First-principles data

formula & system & functional & remark & result \\
\hline
LiNbO3-type LiTaO3 & Ti_{i} center, chemical potentials referenced to the elemental phases & HSE06 hybrid DFT & a lower state may be missing; a hybrid suits this metal reservoir poorly; not checked against measurements & formation energy (charge +2, Fermi level at VBM) -8.28 eV \\
dried a-SiO2 with strained, exposed Si sites and 1.4 free OH/nm² & B2H6 adsorbed, slab cell with a surface area of 1.45 nm² & rev-vdW-DF2//r²SCAN+rVV10 & not checked against measurements; one patch of a glass that a learned potential made; the slab has a lower form & ΔE_ads for the molecularly adsorbed state (negative = stable) -0.39 eV \\
surface reaction cyclo[CH2CH2CH2CHCH](ads) → cyclo[CH2CH2CHCHCH](ads) + H(ads) on Cu(111) & - & harmonic transition-state theory on RPBE//rev-vdW-DF2 & - & log10 of the reverse rate constant in s⁻¹ at 300 °C, per site at unit coverages 9.2; log10 of the reaction probability per incident gas molecule at 300 °C -18.9 \\
loss of one H atom from adsorbed W(OH)Cl4 to the surface, forming WOCl4* and H*, on Si-terminated WSi2(112) in the tetragonal phase & - & rev-vdW-DF2 & this method puts whole depositions too far uphill; the surface itself rearranges & reaction energy E_rxn, non-interacting separate adsorbates -0.50 eV \\
gaseous Si(NH2)(NMe2)3 & name: aminotris(dimethylamino)silane & ωB97M-V without VV10//ωB97X-D3(BJ) & - & permanent electric dipole moment 0.55 D \\
4-formula-unit SrTiO3 perovskite supercell with 1 In substituted for Ti and 1 F for O & lowest-energy configuration found, zero stress, space group P1 & HSE06 on r²SCAN+rVV10 geometries & not checked against measurements & calculated electronic band gap 3.67 eV \\
fluorinated α-Al2O3(1-102), with 8.2 terminal F and 8.2 bridging F per nm² & recoil ejection of AlF from the surface, kick along the outward normal to the group AlF as a whole with ligands that it shared with its neighbours, which has 5 Al-O and 2 F-Al bonds to the surface and whose Al lies 3.19 Å below the highest atom, 1.22 nm² cell at 0 K, one trajectory after a recoil of 21.16 eV & r²SCAN molecular dynamics & - & AlF displacement along the outward normal at t = 59.94 fs 3.56 Å; AlF displacement along the outward normal at t = 72.04 fs 4.02 Å; AlF displacement along the outward normal at t = 87.09 fs 4.54 Å; AlF displacement along the outward normal at t = 105.87 fs 5.01 Å; AlF displacement along the outward normal at t = 122.83 fs 5.50 Å; AlF displacement along the outward normal at t = 140.15 fs 6.01 Å \\
gas-phase reaction Li(NMe2) → LiH + MeN=CH2 & - & CCSD(T)//PBE0-D3(BJ) & not checked against measurements; the saddle lies below the separated products & HTS − H_reactants at 298 K, single step 91.6 kJ/mol \\